DFT results

Calculations on lithium on the zinc site in MgZnSn in Cmc2<sub>1</sub> (sublattice concentration 1/8) with r2SCAN yield a lattice constant a of 4.473 Å, a lattice constant b of 7.731 Å, a lattice constant c of 7.306 Å, a mean distance from the doped site to its 7 nearest neighbours of 2.788 Å and a change in volume per atom of -0.354 %.
With vdW-DF-C09, we obtain for Mn<sub>3</sub>Fe<sub>8</sub>Si<sub>5</sub> in Pm-3m a density of states within about 0.4 eV of the Fermi level of 0.679 states/eV per atom, a spin polarisation near the Fermi level of 79.78 % and a largest spin moment on one atom of 2.348 μB.
Calculations on a neutral phosphorus vacancy in ScPt<sub>5</sub>P in P4/mmm (supercell size: 28 atoms) with r2SCAN yield a mean outward shift of the defect site's first shell of neighbours of -0.030 Å and a largest shift of a host atom of 0.041 Å.
Calculations on Fe<sub>5</sub>Ni in P-1 with r2SCAN yield a longitudinal speed of sound in a polycrystal of 5.945 km/s, a transverse speed of sound in a polycrystal of 3.043 km/s and an elastic Debye temperature of 447.7 K.
With SCAN+rVV10, we obtain for iron (Fe) in P6/mmm a net magnetic moment of 2.3 μB per atom. Experiment gives Fe (phase not stated) a saturation moment per atom of 2.22 μB (bulk crystalline).
With r2SCAN, we obtain for a neutral molybdenum vacancy (site 3 of 3) in Mo<sub>3</sub>Rh<sub>5</sub> in Amm2 (32-atom supercell, Mo-rich conditions) a formation energy of 2.4 eV.
Calculations on RhMn<sub>2</sub>NiSe<sub>8</sub> in C2/m with r2SCAN+rVV10 (remark: not the ground state) yield a density of 6.307 g/cm³, a mean distance to the nearest neighbour of 2.432 Å, a lattice constant a of 12.40 Å, a lattice constant b of 7.199 Å, a lattice constant c of 5.329 Å and a β of the conventional cell of 90.06 °.
Calculations on Ga<sub>5</sub>N<sub>2</sub>P<sub>3</sub> (100) in Imm2 (thickness t = 3.6 Å) with PBEsol yield a surface energy of 0.6 J/m².